DFT results

Within HSE06 hybrid DFT, a (110) film of intermetallic Ti₄FeNi (approximately 8 Å thick) is found to have a workfunction of 4.06 eV.

The (311) surface of NbMo in Fd-3m (7.7 Å film) was studied in optPBE-vdW, where its workfunction equals 4.08 eV.

Within GGA-PBEsol, the (001) face of platinum germanide Pt₈Ge in I4/mmm (7.9 Å slab) is found to have a workfunction of 5.56 eV.

The (110) surface of NbRhCoGa in F-43m (10.7 Å film) was studied in BEEF-vdW, where its workfunction equals 4.59 eV.

Within SCAN+rVV10, the (100) face of zirconium molybdenum germanide ZrMoGe in Pnma (14.0 Å slab) is found to have a workfunction of 3.15 eV.

Within rev-vdW-DF2, a sheet of zirconium niobium sulfide Zr₃NbS₈ in R3̄m (1 layer thick) is found to have a workfunction of 5.74 eV.

A sheet of Mo₂ReS₅Te in Cm (2-layer) was studied in vdW-DF-C09 (remark: doubtful), where its workfunction equals 4.77 eV.

The (001) surface of V3Ru in Cmcm (6.3 Å film) was studied in HSE06 hybrid DFT, where its workfunction equals 4.75 eV.